Computed values

Formula, System, Method, Remark, Result
underdense amorphous InGaZnO4 of density 5.24 g/cm³, "O atom (bonded to 1 Ga and 2 Zn; to 1 Ga and 3 Zn without the defect; 3.20 Å from the defect) at an O vacancy (charge +2; the missing O was bonded to 2 Ga and 1 Zn; nearest metals Ga at 2.2 Å, Zn at 2.3 Å, Ga at 2.6 Å, Zn at 3.0 Å and Ga at 3.3 Å)", r2SCAN, such values missed their lab check; a learned potential made the glass; the structure isn't a minimum in HSE06; includes a lasting rearrangement of the glass, ¹⁷O C_Q 4.21 MHz; quadrupole asymmetry parameter η 0.79
a-In–Ga–Zn–O with cation ratio In:Ga:Zn = 2:2:1, "O atom (bonded to 2 Ga and 1 Zn; 3.88 Å from the defect) at interstitial H (charge -1; as a hydroxyl; nearest metals Zn at 2.5 Å, Ga at 2.5 Å, In at 2.7 Å, Ga at 2.8 Å and Ga at 2.8 Å)", LAK on r2SCAN geometries, "such values missed their lab check; a learned potential made the glass; metals trap two of the electrons, and in HSE06 such forms are almost never as stable as charge +1", ¹⁷O C_Q 5.10 MHz
amorphous In-Ga-Zn oxide (In:Ga:Zn = 2:3:1), "O atom (bonded to 1 In and 2 Ga; 3.78 Å from the defect) at interstitial H (charge -1; as H on metal; nearest metals Zn at 1.6 Å, Ga at 2.6 Å, Ga at 2.7 Å, Ga at 3.1 Å and Ga at 3.1 Å)", r2SCAN, such values missed their lab check; a learned potential made the glass; usually not the lowest form at this charge, ¹⁷O C_Q 5.66 MHz; quadrupole asymmetry parameter η 0.47
a-In–Ga–Zn–O with cation ratio In:Ga:Zn = 3:1:2, "O atom (bonded to 3 In; 2.80 Å from the defect) at an O vacancy (charge 0; the missing O was bonded to 1 In, 1 Ga and 2 Zn; nearest metals Ga at 1.8 Å, Zn at 1.9 Å, Zn at 2.4 Å, In at 2.5 Å and In at 3.4 Å)", r2SCAN, such values missed their lab check; a learned potential made the glass, ¹⁷O C_Q -4.97 MHz; quadrupole asymmetry parameter η 0.70
a-In–Ga–Zn–O with cation ratio In:Ga:Zn = 5:1:6, "O atom (bonded to 2 In and 1 Zn; to 2 In and 2 Zn without the defect; 2.16 Å from the defect) at an O vacancy (charge +2; the missing O was bonded to 1 In, 1 Ga and 1 Zn; nearest metals Zn at 2.4 Å, Ga at 2.7 Å, In at 2.8 Å, Zn at 3.2 Å and Zn at 3.3 Å)", HSE06 on r2SCAN geometries, such values missed their lab check; a learned potential made the glass, ¹⁷O C_Q 4.71 MHz
amorphous In2O3, "O atom (bonded to 4 In; 3.89 Å from the defect) at interstitial H (charge +1; as a hydroxyl; nearest metals In at 2.6 Å, In at 2.8 Å, In at 2.9 Å, In at 3.2 Å and In at 3.3 Å)", HSE06 on r2SCAN geometries, such values missed their lab check; a learned potential made the glass, ¹⁷O C_Q -2.21 MHz
amorphous In-Ga-Zn oxide (In:Ga:Zn = 1:2:1), "O atom (of a hydroxyl; neighbours Zn at 2.06 Å (which has 4 O), In at 2.21 Å (5 O), In at 2.37 Å (5 O); H at 0.990 Å; 0.99 Å from the defect) at interstitial H (charge -1; as a hydroxyl; nearest metals Zn at 2.3 Å, Zn at 2.4 Å, Ga at 2.5 Å, In at 2.7 Å and In at 3.0 Å)", r2SCAN, "such values missed their lab check; a learned potential made the glass; metals trap two of the electrons, and in HSE06 such forms are almost never as stable as charge +1", ¹⁷O C_Q -4.54 MHz; quadrupole asymmetry parameter η 0.58
a-In–Ga–Zn–O with cation ratio In:Ga:Zn = 4:2:3, "O atom (bonded to 3 In and 1 Ga at 1.92 to 2.24 Å), pristine structure from quench run 3", r2SCAN, such values missed their lab check; a learned potential made the glass, ¹⁷O C_Q 1.68 MHz; quadrupole asymmetry parameter η 0.31